## A15 Nb3Ge (#223), biaxially strained by -1.5% in the (111) plane, cell otherwise fixed
WC results
remark: doubtful: the cells may differ in a second way, such as a distortion that only some of them made, so their differences needn't come from the stated change
electronic density of states near the Fermi level (within about 0.2 eV): 1.296 states/eV per atom

## Hf5MnCo4 (P4/mmm)
r2SCAN meta-GGA results
calculated Eg: 0.00 eV

## C10H8I2N2Pt (#15), at p = 6 GPa
rev-vdW-DF2 results
remark: doubtful
me*: 2.42 m_e

## ScNaS2 (#166)
GLLB-SC results
calculated smallest direct gap: 4.272 eV

## MoHf2C2N (#44)
r²SCAN+SOC results
ΔHf: -1.00 eV/atom

## zeta′-SnAu5
HISS+SOC results
remark: doubtful: the k-mesh, or the interpolation on it, may be too coarse
electronic density of states near the Fermi level (within about 0.2 eV): 0.218 states/eV per atom

## InCdN (#129)
r²SCAN+rVV10 results
D_calc: 7.778 g cm⁻³
average nearest-neighbor distance ⟨dNN⟩: 2.200 angstrom
lattice parameter a: 3.458 angstrom
unit cell dimension c: 8.613 angstrom
mean distance d_avg of the 5 nearest atoms from the Cd site: 2.450 angstrom

## KSbF6 (#148), in the KUF6 lattice
SevenNet-l3i5 (machine-learned potential) results
remark: without LO-TO splitting
highest-frequency Γ mode without LO–TO splitting: 607 cm⁻¹

## AlGaMgSe3Te (#1)
HSE06 hybrid DFT results
calculated smallest direct gap: 2.997 eV
G_VRH: 19.23 GPa
aggregate Young's modulus Y (VRH): 48.89 GPa
Poisson's ratio (Voigt–Reuss–Hill average): 0.271
polycrystalline longitudinal sound velocity: 3.812 km/s
speed of sound (shear waves, polycrystal): 2.136 km/s

## Sr9Te2SeC9 (#189), in the Ca9Te2SeC9 lattice
r2SCAN meta-GGA results
calculated smallest direct gap: 1.578 eV

## BiInNa2I6 (#146)
mBEEF results
me*: 0.85 m_e

## CrO (P42/mmc), -2.4% biaxial strain in the (001) plane
DFT (PBEsol) results
atomic volume: 10.5 Å^3/atom